DFT results

Within MVS, a (100)-oriented slab of TlHF₂ (film thickness ~9 Å, plane indexed on the ordered lattice, Br replacing the outermost F atoms) is found to have an ionisation energy of 7.14 eV.